Rb$_{2}$PdF$_{3}$Cl (space group Amm2), neutral rubidium monovacancy ($\mathrm{V_{Rb}}$), 28-atom host supercell, chemical potentials taken from the elemental phases by SevenNet-l3i5 (machine-learned potential) → formation energy 3.5 eV